Calculated properties

compound & system & method & net magnetic moment μ [μ_B/atom] \\
\hline
PtPdNi2 & (11-20)-cut slab, thickness ~8 Å, Zn replacing the outermost Pd atoms & DFT-PBEsol & 0.46 \\